{"formula": "4H-SiC", "sg": "P6_3mc, no. 186", "case": "complex formed by Sc on the Si site and Mg on the Si site, 4H polytype, charge -1, spin 1, on the hexagonal site of Si and the quasi-cubic site of Si, about C1 symmetry, nucleus: Mg with 4 C at 2.06 to 2.14 Å, part of the defect, 2.09 Å from the atom with the most spin", "xc": "PBEsol on HSE06 geometries", "remark": "the ground state is unsure; the isotropic part lacks core polarization", "²⁵Mg isotropic hyperfine coupling constant [MHz]": 2.48, "axial component b of the ²⁵Mg hyperfine tensor (A_∥ = A_iso + 2b) [MHz]": -1.23}
{"formula": "MgO", "sg": "Fm-3m, no. 225", "case": "complex formed by Na on the Mg site and Ga on the Mg site, charge -1, spin 1/2, about C2v symmetry, nucleus: Mg with 6 O at 2.05 to 2.11 Å, 4.24 Å from the atom with the most spin, mean of 2 alike", "xc": "hybrid DFT (HSE06)", "remark": "this charge is never the stable one; the isotropic part lacks core polarization", "²⁵Mg isotropic hyperfine coupling constant [MHz]": -7.10, "axial component b of the ²⁵Mg hyperfine tensor (A_∥ = A_iso + 2b) [MHz]": -0.32}
{"formula": "theta-Al2O3", "sg": "C2/m, no. 12", "case": "complex formed by N on the O site and Mg on the Al site, charge +1, spin 1/2, on the O site with 3 Al at a mean 1.83 Å and the Al site with 6 O at a mean 1.93 Å, about C1 symmetry, nucleus: Mg with 5 O at 1.94 to 2.08 Å, part of the defect, 2.75 Å from the atom with the most spin", "xc": "hybrid DFT (HSE06)", "remark": "the isotropic part lacks core polarization", "²⁵Mg isotropic hyperfine coupling constant [MHz]": 0.15, "axial component b of the ²⁵Mg hyperfine tensor (A_∥ = A_iso + 2b) [MHz]": -0.33}
{"formula": "monoclinic HfO2", "case": "complex formed by an interstitial Cu atom and Mg on the Hf site, charge +2, spin 1/2, about C1 symmetry, nucleus: Mg with 7 O at 2.02 to 2.44 Å and 1 Cu at 2.49 Å, part of the defect, 2.15 Å from the atom with the most spin", "xc": "PBEsol on HSE06 geometries", "remark": "the isotropic part lacks core polarization", "²⁵Mg isotropic hyperfine coupling constant [MHz]": 1.87, "axial component b of the ²⁵Mg hyperfine tensor (A_∥ = A_iso + 2b) [MHz]": -0.24}
{"formula": "quartz (SiO2)", "sg": "P3_221, no. 154", "case": "complex formed by an interstitial K atom and Mg on the Si site, charge 0, spin 1/2, about C1 symmetry, nucleus: Mg with 4 O at 1.82 to 2.03 Å, part of the defect, 1.88 Å from the atom with the most spin", "xc": "DD-PBE0 on HSE06 geometries", "remark": "HSE06, which gave the structure, may spread the hole too far; the isotropic part lacks core polarization", "²⁵Mg isotropic hyperfine coupling constant [MHz]": 4.45, "axial component b of the ²⁵Mg hyperfine tensor (A_∥ = A_iso + 2b) [MHz]": -0.26}
{"formula": "BN", "sg": "F-43m, no. 216", "case": "complex formed by Mg on the B site and Mg on the B site, charge 0, spin 1, about C2v symmetry, nucleus: Mg with 4 N at 1.81 to 1.86 Å, part of the defect, 1.86 Å from the atom with the most spin, mean of 2 alike", "xc": "PBEsol on HSE06 geometries", "remark": "probably depends on the cell's size; a mean over unlike nuclei or directions; the isotropic part lacks core polarization", "²⁵Mg isotropic hyperfine coupling constant [MHz]": 2.60, "axial component b of the ²⁵Mg hyperfine tensor (A_∥ = A_iso + 2b) [MHz]": -0.50}
{"formula": "ZrHfO4", "sg": "Pc, no. 7", "case": "complex formed by W on the Hf site and Mg on the Hf site, polar orthorhombic phase, Hf and Zr in alternate (001) planes, charge +1, spin 1/2, about C1 symmetry, nucleus: Mg with 6 O at 2.03 to 2.38 Å, part of the defect, 2.1 Å from the atom with the most spin", "xc": "PBEsol on HSE06 geometries", "remark": "the isotropic part lacks core polarization", "²⁵Mg isotropic hyperfine coupling constant [MHz]": 2.74, "axial component b of the ²⁵Mg hyperfine tensor (A_∥ = A_iso + 2b) [MHz]": -0.20}
{"formula": "wurtzite AlN", "sg": "P6_3mc, no. 186", "case": "complex formed by Mg on the Al site and Be on the Al site, charge -1, spin 1/2, about Cs symmetry, nucleus: Mg with 4 N at 1.98 to 2.20 Å, part of the defect, 2.2 Å from the atom with the most spin", "xc": "DD-PBE0 on HSE06 geometries", "remark": "the isotropic part lacks core polarization", "²⁵Mg isotropic hyperfine coupling constant [MHz]": 3.90, "axial component b of the ²⁵Mg hyperfine tensor (A_∥ = A_iso + 2b) [MHz]": -2.20}